DFT-PBE predicts that CdHgSSe (P3m1, #156) (remark: doubtful) has a Voigt–Reuss–Hill shear modulus of 14.17 GPa, a Young's modulus E in the Hill approximation of 38.61 GPa, a c11 of 66.70 GPa, a c12 of 40.85 GPa, a c13 of 32.23 GPa and a c33 of 78.27 GPa.
MACE-MPA-0 (machine-learned potential) predicts that Zn3SSeTe (P3m1, #156) has a Voigt–Reuss–Hill shear modulus of 22.03 GPa, a Young's modulus E in the Hill approximation of 57.59 GPa, a c11 of 84.28 GPa, a c12 of 33.55 GPa, a c13 of 27.88 GPa and a c33 of 101.1 GPa.